Simulation summary

crystal	system	theory	remark	result
(2×1)-reconstructed Si(100) surface with each dimer atom capped by a single F	etch step (*Si)2(*SiF)SiF + HF(g) → (*Si)(*SiF)SiF2 + *SiH (HF breaking the Si-Si back bond; doped with As; As in place of a subsurface Si, two bonds from the site), 1.18 nm² cell	transition-state theory on HSE06-D3(BJ)//r2SCAN+rVV10	r2SCAN+rVV10 missed its lab check on barriers; a state is metallic, and so sensitive to the k-mesh; for very heavy doping, and the dopant's effect is uncertain by about 0.1 eV; its electronic state is in doubt	log base 10 of the number of barrier crossings per second per open site from the gas at 25 °C and 1 Torr -19.8; log base 10 of the number of barrier crossings per second per open site from the gas at 250 °C and 1 Torr -10.0; log base 10 of the number of barrier crossings per second per open site from the gas at 600 °C and 1 Torr -4.6; log10(k/s⁻¹) for barrier crossing from the adsorbed state at 25 °C -15.7; log10(k/s⁻¹) for barrier crossing from the adsorbed state at 250 °C -3.7; log10(k/s⁻¹) for barrier crossing from the adsorbed state at 600 °C 2.7
amorphous SiO₂ surface bearing 4.1 OH per square nanometre	etch step (*O)SiF3 + H2O(g) → *OH + SiF3(OH)(g) (H2O breaking the last Si-O back bond; once the site has reacted with 2 HF), at a site where one Si atom starts bonded to F at 1.57, F at 1.57, F at 1.57, O at 1.59 Å, 1.45 nm² cell	transition-state theory on r2SCAN+rVV10	this method missed its lab check on barriers; one patch of a glass that a learned potential made; one site of one small amorphous model; the surface is metastable, as it has a lower form	log10 of the rate in s⁻¹ at which a free site reacts over the barrier with the gas at 1 Torr, 250 °C -4.2; log10 of the rate in s⁻¹ at which a free site reacts over the barrier with the gas at 1 Torr, 600 °C -2.0; log10(k/s⁻¹) from the adsorbed state at 25 °C -10.8; log10(k/s⁻¹) from the adsorbed state at 250 °C -1.1; log10(k/s⁻¹) from the adsorbed state at 600 °C 4.0
clean Ge(001)-2×1	reaction Si2H6(g) → Si2H5* + H* (dissociative adsorption; Si2H5 goes to the Ge atom and H to the Si atom) at the two atoms of one dimer (bare Ge and bare Si), 2.56 nm² cell	transition-state theory on RPBE//r2SCAN+rVV10	r2SCAN+rVV10 missed its lab check on barriers	decadic logarithm of the rate per available site in 1/s, from the gas phase over the barrier, at 1 Torr and 300 °C -3.2; decadic logarithm of the rate per available site in 1/s, from the gas phase over the barrier, at 1 Torr and 400 °C -2.5; decadic logarithm of the rate per available site in 1/s, from the gas phase over the barrier, at 1 Torr and 500 °C -2.0
(2×1)-reconstructed Ge(100) surface with each dimer atom capped by a single F	etch step (*Ge)2(*GeF)GeF + HF(g) → (*Ge)2GeF2 + *GeHF (HF breaking the Ge-Ge dimer bond), 1.28 nm² cell	transition-state theory on r2SCAN+rVV10	this method missed its lab check on barriers	log base 10 of the number of barrier crossings per second per open site from the gas at 25 °C and 1 Torr -9.8; log base 10 of the number of barrier crossings per second per open site from the gas at 250 °C and 1 Torr -4.2; log base 10 of the number of barrier crossings per second per open site from the gas at 600 °C and 1 Torr -1.1; log10(k/s⁻¹) for barrier crossing from the adsorbed state at 25 °C -7.7; log10(k/s⁻¹) for barrier crossing from the adsorbed state at 250 °C 1.2; log10(k/s⁻¹) for barrier crossing from the adsorbed state at 600 °C 5.9